First-principles data

crystal & space group & case & method & remark & result \\
\hline
CdHg3I2Br6 & Pmm2 & - & DFT (LDA) & - & volume per atom 33 Å3/atom \\
trigonal V$_2$Mn(0001) surface & P$\bar{3}$m1 & 5.2 Å slab & DFT (LDA) & doubtful & work function 4.0 eV \\